Computed values

| compound | space group | system | theory | remark | result | observed |
|---|---|---|---|---|---|---|
| Fe$_2$PtPd | I4/mmm, tetragonal | (100) surface plane, 5.7 Å thick film | GGA-PBE | - | density of states within about 0.2 eV of the Fermi energy 0.872 states/eV per atom; near-E$_F$ spin polarization -65.18 %; largest local magnetic moment (spin contribution) 3.323 Bohr magnetons | - |
| ordered W$_{0.5}$Mo$_{0.5}$Se$_2$ | P-3m1, trigonal | substitutional Sc on the W site, 1 in every 6 substituted | PBE+D3(BJ) | - | calculated gap between the highest occupied and lowest unoccupied levels 0.000 eV | - |
| Ta3Nb2C5 | C2/m | neutral Nb vacancy, 30-atom cell | r²SCAN | - | density of states within about 0.4 eV of the Fermi energy 0.262 states/eV per atom | - |
| ordered SnS$_{1.5}$Se$_{0.5}$ | Cm, monoclinic | two-dimensional (2D) nanosheet, 2 monolayers | GLLB-SC | doubtful | electron band mass 0.38 m₀ | - |
| GeSSe | - | two-dimensional (2D) nanosheet | GGA-PBE | doubtful | electron affinity 5.92 eV | - |
| breithauptite (nickel antimonide) | P6$_3$/mmc, hexagonal | - | GGA-PBEsol | - | cell parameter a 3.918 Å; lattice constant c 5.076 Å; crystal density 8.882 g cm⁻³; average nearest-neighbor distance ⟨d$_{NN}$⟩ 2.566 Å; closest atom–atom distance 2.538 Å | a = 3.95 Å (NiAs type), density 8.639 g/cm³ (breithauptite, niccolite type, 298 K, X-ray diffraction) |
| Ga$_3$SbS$_4$ | I4/mmm, tetragonal | - | GGA-PBE | - | cell parameter a 5.468 Å; lattice constant c 10.87 Å; crystal density 4.690 g cm⁻³; average nearest-neighbor distance ⟨d$_{NN}$⟩ 2.710 Å; closest atom–atom distance 2.691 Å | - |
| orthorhombic strontium zirconium oxide | Pnma, orthorhombic | (100) surface plane, 5.8 Å thick film | GGA-PBEsol | - | average nearest-neighbor distance ⟨d$_{NN}$⟩ 2.079 Å; separation of the film's two opposite outermost atomic planes 4.774 Å; closest atom–atom distance 1.935 Å | - |